DFT results

formula	symmetry	system	theory	result
CdZn₃S₂Se₂	Cmm2	-	DFT-PBEsol	directional harmonic mean hole mass ⟨1/mh*⟩⁻¹ 0.274 m_e
HfZrO₄	P-4m2	(001) in-plane biaxial strain of -1.5%	DFT (LDA)	V/N 10.4 Å3/atom